formula	case	functional	remark	order of magnitude (log10) of the per-second rate of the lowest-barrier hop from H on metal to hydroxyl at 100 °C, charge +1	order of magnitude (log10) of the per-second rate of the lowest-barrier hop from H on metal to hydroxyl at 250 °C, charge +1	order of magnitude (log10) of the per-second rate of the lowest-barrier hop from H on metal to hydroxyl at 400 °C, charge +1
H_O (one H on an O site) in amorphous In-Ga-Zn oxide with In:Ga:Zn = 3:2:1	site average	DD-PBE0 + transition-state theory with r2SCAN prefactors	a learned potential made the glass; not checked against measurements; in r2SCAN it would probably ionise first at some sites	-2.3	2.1	4.6